Computed values

crystal; case; functional; remark; result
pair of neutral Ca and Cd atoms in vacuum; lowest state found, referenced to the free atoms; scalar-relativistic LDA; not checked against measurements; "two-body interaction energy at 0.25 Å separation 9922.7 eV; two-body interaction energy at 0.3 Å separation 6585.2 eV; two-body interaction energy at 0.35 Å separation 4430.4 eV; two-body interaction energy at 0.4 Å separation 3104.6 eV; two-body interaction energy at 0.45 Å separation 2247.1 eV; two-body interaction energy at 0.5 Å separation 1670.4 eV"
reaction Co(tmeda)Cl2* + SiI3* → Co(tmeda)Cl* + SiClI3* on Co/Si-terminated CoSi(100); tmeda: tetramethylethylenediamine; harmonic transition-state theory on optB88-vdW//rev-vdW-DF2; "the same calculation in rev-vdW-DF2 missed its lab check on barriers; close to its periodic image, so may depend on the cell's size; the barrier may be too low, as DFT didn't follow the whole path; the barrier may be far too high, as the path may not begin at the reactant's lowest pose"; "log10 of the forward rate constant in site⁻¹ s⁻¹ at 200 °C and unit coverages -4.1; log10 of the forward rate constant in site⁻¹ s⁻¹ at 300 °C and unit coverages -0.9; log10 of the forward rate constant in site⁻¹ s⁻¹ at 400 °C and unit coverages 1.3"
decomposition of adsorbed CH3 to adsorbed CH2 and adsorbed H on the silicon-terminated (10-11) face of hexagonal MoSi2; -; RPBE//rev-vdW-DF2; not checked against measurements; reaction energy relative to isolated adsorbed species, without coadsorbate interactions 0.07 eV
a 4-layer stack of MoSe2 in AbA BcB CbC BaB stacking; sites lettered from the bottom, anions in capitals; r²SCAN+rVV10; -; lattice constant a (taken from the isolated layer and kept fixed) 3.302 angstrom
reaction RhCl(CO)2(g) + 4/3 Al(CH3)3(g) → RhAl(s) + 1/3 AlCl3(g) + 2 CO(g) + 4 CH3(g); -; ωB97M-V with measured sublimation enthalpies and rev-vdW-DF2's formation energy of the solid; this method missed its lab check; ΔrH(298 K) 3.13 eV
penetration of atomic hydrogen into the silicon-terminated (111) surface of CoSi2; initial state: most stable surface site, final state: most stable subsurface site down to 2.58 Å, moving atom: the most weakly adsorbed of 5 H per cell (10.1 nm⁻²), others remain adsorbed; r²SCAN+rVV10 on rescaled rev-vdW-DF2 geometries; "not checked against measurements; the thin clean slab is slightly more stable with its upper planes slid; the saddle leads to a state with another adatom moved"; overall energy barrier without zero-point correction 1.91 eV
[Ga(C6H4O2)(OH)(H2O)3]⁰(aq); "octahedral, singlet, ligand bound by 2 phenolic O; ligand, in any protonation state: catecholate"; ωB97M-V/SMD//B3LYP-D4 with no outer waters; -; "Wiberg bond order from Ga to the ligand's phenolic O 0.51; Wiberg index for the gallium–hydroxide bond 0.65; lowest Ga–OH2 Wiberg bond index 0.29; WBI_max(Ga–OH₂) 0.30"
interstitial N at the Σ11 (113)[1-10] symmetric tilt grain boundary in L12 Al3Sc; Γ = 1/1.11 atoms/nm²; RPBE; not checked against measurements; ΔE_seg for the preferred segregation site, vs an interstitial site in bulk Al3Sc (<0 = bound) -0.57 eV